Relaxed structures from a DFT study of the aqueous cleavage of the B-O bond of B(OH)2-OSi(OH)3 (a cluster model of borosilicate glass) by H3PO4; 1 further explicit water

They can include metastable forms and fragments. Learned potentials proposed many of the starting structures.

The reactants' complex (1 B, 10 H, 11 O, 1 P and 1 Si atoms, singlet), relaxed in B3LYP-D4 in a continuum of water:
24
pbc="F F F"
O 1.18 1.931 -3.256
Si 0.601 1.047 -2.022
O -1.009 1.249 -2.092
O 1.024 -0.55 -2.14
O 1.248 1.498 -0.605
B 1.058 1.762 0.73
O -0.076 1.417 1.414
O 2.035 2.397 1.447
O -1.385 -2.151 1.791
P -1.319 -1.728 0.296
O -2.259 -2.748 -0.46
O 0.112 -2.122 -0.204
O -1.668 -0.298 0.043
O -0.196 -0.545 3.396
H 2.137 1.992 -3.397
H -1.49 0.711 -1.42
H 0.895 -0.995 -2.993
H -0.725 0.884 0.894
H 2.809 2.628 0.913
H -0.898 -1.53 2.455
H -3.214 -2.632 -0.307
H 0.478 -1.579 -0.964
H 0.678 -0.874 3.661
H -0.018 0.235 2.822

The products' complex (1 B, 10 H, 11 O, 1 P and 1 Si atoms, singlet), relaxed in B3LYP-D4 in a continuum of water:
24
pbc="F F F"
O 1.693 -1.709 1.471
Si 0.913 -2.049 0.074
O -0.621 -1.59 0.441
O 0.999 -3.626 -0.353
O 1.533 -1.296 -1.227
B 1.288 2.081 -0.149
O 2.191 1.39 -0.906
O 1.621 3.201 0.539
O -1.211 3.077 1.499
P -1.224 1.766 0.826
O -1.144 0.572 1.84
O -2.473 1.569 -0.095
O 0.007 1.538 -0.156
O -2.435 -0.746 -1.373
H 2.626 -1.958 1.557
H -1.267 -1.413 -0.29
H 0.617 -4.289 0.242
H 3.091 1.751 -0.902
H 0.869 3.587 1.024
H -3.28 -1.224 -1.421
H -0.942 -0.317 1.41
H -2.515 0.7 -0.604
H 1.794 -0.351 -1.154
H -2.129 -0.665 -2.292

An intermediate (1 B, 10 H, 11 O, 1 P and 1 Si atoms, singlet), relaxed in B3LYP-D4 in a continuum of water:
24
pbc="F F F"
O -2.9 -0.87 -1.777
Si -1.461 -0.849 -1.01
O -0.27 -1.459 -1.981
O -1.659 -1.77 0.345
O -0.991 0.574 -0.505
B -0.102 1.645 -0.102
O 0.989 1.756 -1.088
O -0.748 2.915 0.035
O 1.652 0.387 3.311
P 0.948 -0.024 1.956
O -0.328 -0.819 2.438
O 1.894 -0.873 1.173
O 0.507 1.283 1.276
O 2.111 -0.449 -1.325
H -2.983 -0.452 -2.647
H -0.41 -2.283 -2.474
H -1.852 -2.718 0.286
H 1.578 2.501 -0.895
H -1.447 2.888 0.703
H 1.141 0.977 3.893
H -0.869 -1.234 1.706
H 1.351 -0.976 -1.699
H 1.723 0.542 -1.296
H 2.125 -0.691 -0.325

An intermediate (1 B, 10 H, 11 O, 1 P and 1 Si atoms, singlet), relaxed in B3LYP-D4 in a continuum of water:
24
pbc="F F F"
O 1.078 -2.235 -0.386
Si 1.843 -0.89 0.184
O 3.402 -1.01 -0.293
O 1.82 -0.804 1.809
O 1.124 0.369 -0.531
B -0.169 0.963 -0.573
O -0.189 2.392 -0.419
O -0.766 0.614 -1.958
O -1.271 2.329 1.946
P -1.37 0.754 1.897
O -2.87 0.383 2.226
O -0.499 0.061 2.878
O -1.119 0.357 0.413
O -0.752 -1.874 -2.363
H 1.331 -3.109 -0.051
H 4.048 -0.378 0.055
H 0.984 -0.515 2.258
H 0.654 2.803 -0.661
H -1.653 0.987 -2.108
H -0.83 2.662 1.106
H -3.543 0.811 1.667
H -0.794 -0.409 -2.175
H -0.079 -2.153 -1.694
H -0.378 -2.108 -3.227
